DFT results

compound; symmetry; system; functional; result
CH3BCl5NSi; P21/m, no. 11; -; rVV10; formation energy per atom -0.88 eV atom⁻¹
SeBr3; Cm, no. 8; under 1 GPa; HSE06+D3; "longest center-to-vertex distance in the Br coordination polyhedron 2.714 angstrom; relative volume change -10.79 %"